Calculations on crystalline Nb3WC4 on top of amorphous ZrO2, with 7 interfacial O atoms per nm² with r²SCAN (remark: a learned potential made the glass; this method failed its lab check) yield a Φm,eff of 4.187 eV.
Calculations on ferroelectric orthorhombic HfO2(100) with a hexagonal LaCu2(0001) overlayer with r2SCAN+rVV10 (remark: this method failed a lab check: work of separation) yield a work of separation (WoS) of 1.64 J/m².